tetragonal PbTiO3, 180° DW, (110) wall plane, V_Pb at the wall, a and b fixed to the SrTiO3 lattice, q = -2, defect site (0, 0, 0) in the paraelectric reference cell, 91 Å² of wall per defect by PBEsol on r²SCAN+rVV10 geometries (remark: not checked against measurements) => activation energy for motion of an equal area of pristine domain wall 0.330 eV
Al in place of Hf paired with a vacancy of O at the 180° domain wall on (100) in polar orthorhombic (Pca21) Hf0.5Zr0.5O2, with the tetragonal pattern kept and the polar layers in register, cations ordered in planes that alternate along c, charge +1, defect at (0, 0, 0) and (0.25, -0.25, -0.25) of the non-polar parent's cell, 3-fold O site, one defect per 51 Å² of wall, wall moving with oxygen staying in its cation tetrahedron by HSE06 on r²SCAN+rVV10 geometries (remark: not checked against measurements; depends on the cell's width) => activation energy for motion of an equal area of pristine domain wall 0.297 eV